Simulation summary

We ran r²SCAN on pyrochlore yttrium ruthenate and found that its formation energy per atom is -2.5 eV per atom. When trigonal Zr3TaGa2N2 (P3m1, no. 156) is calculated with r²SCAN, the compression modulus is 168 GPa. We ran RPBE on the (11-20) surface of hexagonal ZrNiIr (P6_3/mmc, no. 194) and found that its RPBE adsorption energy of O is -1.85 eV. When ilmenite-type CuVO3 (R-3) is calculated with r²SCAN, the r2SCAN-calculated ε_inf is 17.62.